Simulation summary

α-cristobalite SiO2(101) with 4.9 single silanols per nm², band of the O-H stretch of weakly hydrogen-bonded OH bonded to Si (the 2nd highest in wavenumber of 3 such; one mode per cell) at the reacting site after the step Hf-O-H* + HfCl4 → Hf-O-HfCl3* + HCl (earlier: HfCl4 binds at O-H and loses Cl as HCl, then H2O replaces the grafted group's Cl with OH, releasing HCl (three times)), 1.6 nm² cell | GGA-PBEsol (remark: the product may have lower forms) | mean length of the bonds involved in the stretch 0.981 Å